Compound, Symmetry, Case, Method, Superconducting critical temperature Tc at a hole concentration of 0.1 per atom in r2SCAN [K], "Tc (anisotropic, r2SCAN, 0.1 holes/atom) [K]", r2SCAN electron-phonon coupling constant λ at a doping of 0.1 holes per atom, Logarithmic average frequency of the Eliashberg function α²F(ω) from r2SCAN with 0.1 doped holes per atom [meV]
BeHg2Te3, #9, "carriers: holes, per-atom: 0.1", DFT (r2SCAN), 0.0, 0.0, 0.33, 7.8
Sc2GeTe4, #12, "carriers: holes, per-atom: 0.1", DFT (r2SCAN), 0.7, 0.7, 0.45, 9.3
AlIn3P4, #121, "carriers: holes, per-atom: 0.1", DFT (r2SCAN), 0.0, 0.0, 0.30, 16.6